compound; symmetry; method; result
Rb2CoCl4; Pnma; r2SCAN+U+rVV10; mean atomic spin moment of cobalt including its induced spin density 3 Bohr magnetons
TiTaO4; Cmmm; r2SCAN+U; mean atomic spin moment of titanium including its induced spin density 1 Bohr magnetons
double perovskite Nd2CoMnO6; -; r2SCAN+U; "mean atomic spin moment of cobalt including its induced spin density 3 Bohr magnetons; mean atomic spin moment of manganese including its induced spin density 3 Bohr magnetons"
HgNiPaSe3; P-1, No. 2; r2SCAN meta-GGA; mean atomic spin moment of nickel including its induced spin density 0.74 Bohr magnetons
Ba2Co(AsO4)2; P-1, No. 2; r2SCAN+U; mean atomic spin moment of cobalt including its induced spin density 3 Bohr magnetons
TaVO4; C2/m; r2SCAN+U; mean atomic spin moment of vanadium including its induced spin density 2 Bohr magnetons
MnGe3I8; R-3m, No. 166; r2SCAN+U+rVV10; mean atomic spin moment of manganese including its induced spin density 5 Bohr magnetons
LiBa3TcO6; C2/c, No. 15; r2SCAN meta-GGA; mean atomic spin moment of technetium including its induced spin density 2 Bohr magnetons